Calculations on an antiparallel bilayer of H-WTe2 on SnS2 midway between AbC AcA and AbC BaB stacking (atomic planes listed from the bottom, A/B/C for anions, layers strained to share one in-plane unit cell) with rev-vdW-DF2 (remark: not checked against measurements; rough, as the gap is nearly or fully closed; sensitive to the choice of valence shells) yield an energy relative to AbC AcA stacking of 34.61 meV per unit cell and an interlayer spacing between the facing atomic planes of 3.313 Å.

With DD-RSH-CAM, we obtain for Nb on the Al site in InAl₇N₈ (No. 8) (ordered-alloy cell, site 4b, N coordination number 4, mean interatomic distance to these N atoms 1.90 Å) (remark: less sure for a partly filled d or f shell; a charge may not be stable) a transition level above valence band (0/-1) of 5.16 eV and a transition level below conduction band (0/-1) of 0.06 eV.

Calculations on Si–H oxidation in SiH(SiH₃)(OH)–H (Si model cluster) by HO₂⁻(aq) (3 additional explicit water molecules, 1 M etchant, stepwise oxidation) with PBE0-D3(BJ)/SMD//B3LYP-D4 (remark: this method missed its lab check) yield a Gibbs energy of the reactant complex relative to the separated reactants (25 °C) of -13.3 kJ/mol, a Gibbs energy of the first transition state relative to the separated reactants (Si-O forms, 25 °C) of 20.4 kJ/mol, a Gibbs energy of the intermediate relative to the separated reactants (adduct, 25 °C) of -2.0 kJ/mol, a Gibbs energy of the second transition state relative to the separated reactants (H-O forms, Si-H breaks, O-O breaks and H transfer, 25 °C) of 38.4 kJ/mol and a Gibbs energy of the product complex relative to the separated reactants (25 °C) of -440.0 kJ/mol.

Calculations on H₃PO₄-facilitated water attack on cluster-modeled SiGe (GeH(OH)₂-SiH₃) with Ge-Si bond rupture in an aqueous medium (adduct-free direct pathway, 1 M etchant, 3 added explicit waters) with B3LYP-D4/C-PCM (remark: this method missed its lab check; ωB97M-V's barriers for Ge and SiGe are far above those from measured etch rates) yield a Gibbs energy rise at 25 °C (between the two points that set ωB97M-V's barrier) of 164.5 kJ/mol.

With optB88-vdW//rev-vdW-DF2, we obtain for the elementary step AlCl₃* → AlCl₂* + Cl* on Al₃Sc(111) (Al/Sc termination, N(CH₃)₂ precoverage 4.3 nm⁻²) (slab cell with a surface area of 1.16 nm²) (remark: the same calculation in rev-vdW-DF2 missed its lab check on clean surfaces' barriers; the layer rearranges into a higher form than its reference, and a lower one may exist; the saddle has no imaginary mode on a rigid slab; the surface itself rearranges) an activation barrier from the adsorbed reactant of 0.33 eV.

Calculations on a Cl atom (bonded to Si) of intact adsorbed SiCl4 on clean cubic TaN(100) in a distorted geometry (0.65 nm⁻² coverage) with r²SCAN on r²SCAN+rVV10 geometries (remark: the thin slab distorts; the surface is metastable, as it has a lower form; partly dissociated, with a bond stretched by over 18%; at best metastable, as a reacted form is lower) yield a Bader charge of Cl (ground state) of -0.74 e, a Bader charge of Cl (with the core hole, counting its charge) of -0.07 e and an adsorbate's gain of Bader electrons with the core hole (which overstates the charge transfer) of 0.61.

Calculations on a free-standing (110) film of 6 cation layers cut from rutile (P42/mnm) TiO2 (2×1 cell, bare, doped with 2 Gd for Ti and 1 O vacancy per 38 Å² cell, dopants in the middle layers) with one-shot HSE06 on r²SCAN+rVV10 orbitals and geometries (remark: not checked against measurements; the k-mesh can miss a band edge; 4f levels left out) yield an ionisation energy (face with the higher vacuum level) of 8.50 eV and an ionisation energy (face with the lower vacuum level) of 7.77 eV.

Calculations on the reactant complex of the gas-phase protolysis Pt(CH3)2(cod) + HBr → Pt(CH3)(cod)Br + CH4 (singlet; cod: 1,5-cyclooctadiene) with ωB97X-D3(BJ) yield a H-C distance (bond that the reaction forms) of 2.61 Å and a H-C Mayer bond order (bond that the reaction forms) of 0.00.

Calculations on atomic N surface species on the Al-terminated (101̄1) face of Ni₂Al₃ with rev-vdW-DF2 yield a shortest bond from adsorbate N to surface Al of 1.92 Å.

With DFT-HSE06, we obtain for the Sc–Ti complex (Sc_Al–Ti_Al) in w-aluminum nitride (charge 0, spin 1/2, about Cs symmetry, nucleus: Al with 4 N at 1.85 to 1.90 Å, 3.19 Å from the atom with the most spin, mean of 2 alike) a quadrupole coupling eQVzz/h of ²⁷Al of 2.54 MHz, a field-gradient asymmetry η of 0.44, a net spin on the atom (in its Voronoi cell) of 0.004 electrons, a net p spin on the atom (in its PAW sphere) of 0.001 electrons and a net d spin on the atom (in its PAW sphere) of 0.001 electrons.

Calculations on an ordered monolayer of the phosphonic acid C2H7O3P (R-PO(OH)2 → RPO3H* + H*, R = ethyl, H* on a surface anion) on bare TiO₂(110) in the rutile structure (coverage 5.23 molecules nm⁻², 2 per surface cell) with rev-vdW-DF2 (remark: this kind of calculation missed its lab check; sensitive to the slab's thickness; such changes were mostly too negative; not every molecule is bonded to the surface; a proton has passed between the heads, so the equation gives their average form) yield a change in work function on coating (the step in the vacuum level, with no band bending) of -0.92 eV.

Calculations on the band of the Hf-Cl stretch of Cl bonded to Hf (mixed with the motion of the slab's own bonds; 2 modes per cell) at the reacting site before the step HfCl3* → HfCl2* + Cl* (earlier: HfCl4 dissociates at its bond to Cl) on bare (0001) surface of α-Al₂O₃ (1.4 nm² per periodic cell) with r²SCAN+rVV10 (remark: such values missed their lab check in r2SCAN+rVV10; other bonds also changed, which the equation doesn't show; less sure, as it couples to atoms that were held) yield a harmonic wavenumber (intensity-weighted mean) of 384 cm-1.

Calculations on cation–anion codoped Pca2₁ ZrO₂ (V on 3.12% of cation sites, N on 1.56% of anion sites) (0 GPa, Zr₃₁VO₆₃N quasirandom supercell, single configuration, single domain, 1-axis on the long axis, 3-axis on the polarization vector as defined from cubic fluorite) with DFT-PBEsol (remark: not checked against measurements; functionals disagree widely) yield a piezoelectric constant e33 of -1.68 C/m².

With HISS, we obtain for Ca on Sn's site in rutile SnO2 (P42/mnm) (net spin 3 μB at charge +1 and 2 μB at charge 0) (remark: the spin is unsure; this method missed its lab check) a transition level above valence band (+1/0) of 0.92 eV and a transition level below conduction band (+1/0) of 3.13 eV.

With DFT-HSE06, we obtain for Pt on the Al site in Al₄Sb₃As (No. 215) (alloy with an ordered atomic arrangement) a highest stable charge of 1 e.

With HSE06+rVV10 on r²SCAN+rVV10 geometries, we obtain for one Pb adatom on defective free-standing monolayer 1T-PtSe₂ (one Pt vacancy) (remark: the same calculation in r2SCAN+rVV10 missed its lab check; the atom pulls one of the sheet's from its place) an energy relative to the free atom (at the transition state for passing through) of -2.70 eV and an energy relative to an adatom on the pristine sheet (at the transition state for passing through) of -1.15 eV.